At the one-shot HSE06 on r2SCAN+rVV10 orbitals and geometries level, a slab model of the orthorhombic Pca21 Hf0.5Zr0.5O2 (100) surface (free-standing, 6 cation layers) (polar axis c, Hf and Zr in alternate planes, 1×2 cell, bare, doped with 1 N for O and 1 F for O per 51 Å² cell, dopants in the middle layers) (remark: not checked against measurements; the doped film is only metastable) shows a solution energy of N taking up HF and NH3 and giving off H2O of 1.858 eV per N.

According to r2SCAN on r2SCAN+rVV10 geometries, a freestanding 6-cation-layer (100) slab cleaved from bulk C2/m β-Ga2O3 (indexed on a 12.2 × 3.0 × 5.8 Å cell, 2×1 cell, bare, doped with 2 N for O and 1 O vacancy per 35 Å² cell, dopants in the second cation layer) (remark: not checked against measurements) has a solution energy with NH3 consumed and H2O released of 2.655 eV per N and a change in E_vac(dopant side) − E_vac(far side) due to doping of -1.20 eV.

At the PBEsol on r2SCAN+rVV10 geometries level, a free-standing (110)-cut membrane of rutile-structured GeO2 (P42/mnm) comprising 6 cationic layers (2×1 cell, bare, doped with 2 N for O and 1 O vacancy per 36 Å² cell, dopants in the middle layers) (remark: not checked against measurements) shows a solution energy with NH3 consumed and H2O released of 2.237 eV per N and an absolute change on doping in the vacuum-level difference between the two faces of 0.02 eV.

At the LDA on r2SCAN+rVV10 geometries level, a substrate-free film of 6 cation layers cut parallel to (10-10) from a wurtzite-type ZnO crystal (P63mc) (2×1 cell, bare, doped with 2 N for O and 1 O vacancy per 34 Å² cell, dopants in the second cation layer) (remark: not checked against measurements) shows a solution energy with NH3 consumed and H2O released of 2.590 eV per N and a change in E_vac(dopant side) − E_vac(far side) due to doping of -0.38 eV.